| Formula | Space group | Case | Functional | Remark | Result |
|---|---|---|---|---|---|
| the fourth intermediate in the aqueous cleavage of the Si-N bond of Si(NHSiH3)(NH2)2-NH2 (a cluster model of silicon nitride) by HF with H3O⁺ | - | 3 further explicit waters, etchant at 1 mol/L, its parts already together, associative path; at this point: adduct | B3LYP-D4/C-PCM | - | Si–N distance to the leaving group 1.958 Å |
| the gas-phase ion-pair formation e⁻ + InMeBr2 → InMeBr⁺ + Br⁻ + e⁻ | - | - | PBE0-D3(BJ)//ωB97X-D3(BJ) | not checked against measurements | thermochemical threshold E<sub>th</sub>(0 K) 6.96 eV |
| pristine β-Si<sub>3</sub>N<sub>4</sub>(0001) | - | etch step SOCl2(g) → Cl (on 1 Si) + SOCl (on 1 N and 1 Si) (SOCl2 breaking its S-Cl bond), 1.50 nm² cell | HSE06-D3(BJ)//r²SCAN+rVV10 | not checked against measurements; the surface is metastable, as it has a lower form | E(product) − E(separated reactants) -4.68 eV |
| CF<sub>2</sub> on clean GaAs(110) | - | coverage 0.74 per nm², intact | ωB97M-V//r²SCAN+rVV10 | the same calculation in r2SCAN+rVV10 missed its lab check; a bond of the surface opens | E<sub>ads</sub> (negative for stable adsorption) -1.09 eV |
| NbAl3 | I4/mmm | H trapped at a vacancy of Nb, H next to 4 Al | DFT (r2SCAN) | rough, from a coarse k-mesh | defect relaxation volume -1.6 Å3 |
| gas-phase reaction Pt(MeCp)(CH3)3 → Pt(CH3)2 + cyclo[C(CH3)CHCH(CH3)CHCH] | - | - | transition-state theory on PBE0-D3(BJ) with Lindemann falloff | the same calculation in ωB97M-V missed its lab check on main-group rates | log10 of the rate constant in s⁻¹ at 300 °C in 100 Pa of N<sub>2</sub> -4.6 |
| 4H-SiC | No. 186 | interstitial H adjacent to a C antisite on the Si site, 4H polytype, charge +1, Cs symmetry, local vibrational mode: the 3rd highest of 6 | RPBE at r²SCAN's lattice | may lie within the host's longitudinal optical band | harmonic vibrational frequency (96-site supercell, single k-point) 997 cm^-1 |
| an isolated pair of neutral O and F atoms | - | lowest electronic state found, spin-unrestricted | scalar-relativistic r²SCAN | - | difference between the numbers of majority- and minority-spin electrons at 0.3 Å 3; difference between the numbers of majority- and minority-spin electrons at 0.35 Å 3; difference between the numbers of majority- and minority-spin electrons at 0.4 Å 3; difference between the numbers of majority- and minority-spin electrons at 0.45 Å 3; difference between the numbers of majority- and minority-spin electrons at 0.5 Å 3; difference between the numbers of majority- and minority-spin electrons at 0.6 Å 3 |
| HCHO/HfSi(210) (Si termination, lattice parameters b < c < a) | - | - | rev-vdW-DF2 | - | shortest adsorbate-to-substrate C–Si bond distance 2.09 Å; shortest adsorbate-to-substrate C–Hf bond distance 2.59 Å; shortest adsorbate-to-substrate H–Hf bond distance 2.21 Å; shortest adsorbate-to-substrate O–Hf bond distance 2.00 Å; r<sub>max</sub>(C–H), adsorbate-internal bonds 1.15 Å; d_C–O of the adsorbed species 1.40 Å |
| Cu<sub>2</sub>O(100) with bridging OH at an areal density of 5.6/nm², standing in for copper's native oxide | - | reaction O-H* + MoCl5 → O-MoCl4* + HCl at a full inhibitor layer of aniline (bound by aniline + OH* → C6H6N* + H2O; 4.2 per nm²), less one molecule per cell,, 1.43 nm² cell, gas at 10 Pa | transition-state theory on rev-vdW-DF2//r²SCAN+rVV10 | not checked against measurements; an unconfirmed saddle; the adsorbed precursor is ionized, so this holds only at about one per cell; with estimated vibrations | Arrhenius activation energy referenced to the adsorbed state at 400 °C 1.09 eV; log10(k/s⁻¹) from the adsorbed state at 400 °C 3.5 |
| clean (100)-oriented TiN surface | - | - | PBEsol ΔSCF on r²SCAN+rVV10 geometries | its lab check passed, but had no case like this; its calibration, in a metal, may not carry over | Ti 2p3/2 XPS binding energy in the bulk interior, Fermi-level referenced and calibrated to a single measured line 454.76 eV |
| hydroxylated bixbyite In2O3(111), with 3.4 bridging OH per nm², after adsorbing 2.3 HF per nm² | - | reaction HF(g) → HF(surface, split or whole), 1.78 nm² cell | r²SCAN+rVV10 | not checked against measurements; a rebuilt layer, which a real surface needn't reach | cumulative average reaction energy up to this coverage, starting from zero -1.59 eV; avg. reaction energy, initial coverage 1.1 nm⁻², final coverage as stated -1.55 eV |
| amorphous Ga<sub>2</sub>O<sub>3</sub> | - | O atom (bonded to 3 Ga; 3.16 Å from the defect) at interstitial H (charge -1; as a hydroxyl; nearest metals Ga at 2.5 Å, Ga at 2.5 Å, Ga at 2.6 Å, Ga at 2.7 Å and Ga at 2.7 Å) | DFT (r2SCAN) | not checked against measurements; a learned potential made the glass; metals trap two of the electrons, and in HSE06 such forms are almost never as stable as charge +1; includes a lasting rearrangement of the glass; without the cell's charged background, about 0.2 eV higher per unit of positive charge; with the core hole its sign may differ | initial-state contribution to the O 1s binding energy shift from the average over O atoms in the defect-free film -0.10 eV; change in the atom's initial-state O 1s binding energy on introducing the defect -0.23 eV |
| Rh-substituted Ir(111) (one host atom replaced in the top layer) | - | - | r²SCAN+rVV10 on rescaled rev-vdW-DF2 geometries | the same calculation in rev-vdW-DF2 missed its lab check on pure metals | substitution energy of Rh for Ir relative to bulk Rh and bulk Ir -0.11 eV; segregation energy ΔE<sub>seg</sub> referenced to a like site 4.4 Å beneath the surface (negative values favour this site) -0.02 eV |
| H<sub>2</sub>O on the chlorinated monoclinic HfO<sub>2</sub> (-111) surface (Cl: 2.3 terminal, 6.9 bridging per nm²) | - | coverage 0.76 per nm², intact | rev-vdW-DF2//r²SCAN+rVV10 | not checked against measurements | E<sub>ads</sub> (negative for stable adsorption) -0.30 eV |
| α-cristobalite SiO2(101) with 4.9 single silanols per nm² | - | reaction O-SiMe3* + Al2Me6 → O-Al2Me5* + SiMe4 (inhibitor's displacement; following O-H* + SiMe3(NMe2) → O-SiMe3* + HNMe2; the grafted Si is bonded to one O of the surface), 1.63 nm² cell | r²SCAN+rVV10 | - | r(Al-O), bond formed, in the product geometry 1.73 Å |